crystal	symmetry	case	theory	defect formation enthalpy with the Fermi energy at midgap [eV]
F₆SnSr	Fm3̄m	H interstitial defect (Hᵢ), under the most favorable growth conditions for the defect	r²SCAN with HSE06 band edges	0.68
Mg₂OSe	Pmmn	N on the O site (N_O), under the most favorable growth conditions for the defect	r²SCAN with HSE06 band edges	0.46